{"formula": "Co3 V1 Zr2", "sg": "R3̄m", "case": "neutral Zr vacancy, 24-atom supercell, elemental reference states", "xc": "r²SCAN", "E_f [eV]": 2.23}
{"formula": "Cd4GeSiO8", "sg": "P2/m", "case": "neutral Ge interstitial, 28-atom cell, from the pure elements", "xc": "HSE", "remark": "doubtful: it includes the strain energy of another functional's geometry", "E_f [eV]": 5.47}